{"formula": "KHoTi2O6", "sg": "Pbcm", "xc": "DFT (r2SCAN)", "density [g/cm³]": 5.71, "energy above competing phases [meV/atom]": 10}
{"formula": "chalcostibite CuS2Sb", "xc": "r2SCAN+D4", "density-of-states mass of the electrons [mₑ]": 2.55, "electrons' least distance to the next band, among the states near their edge [eV]": 0.00, "electron mass in the lightest direction [mₑ]": 0.41, "electron mass in the heaviest direction [mₑ]": 1.13, "electrons' distance to the next band at their edge [eV]": 0.00, "density-of-states mass of the holes [mₑ]": 3.18}
{"formula": "hexagonal BrClZr", "sg": "P-6m2", "xc": "hybrid DFT (HSE06)", "calculated band gap [eV]": 1.0}
{"formula": "monoclinic FOSc", "sg": "P2_1/c", "case": "gap: HSE06, wavelength: 589, thickness: 500", "xc": "r2SCAN with independent particles and HSE06's gap, at 589 nm", "refractive index at 589 nm, if that lies below the direct gap": 1.84, "birefringence at 589 nm, if that lies below the direct gap": 0.114}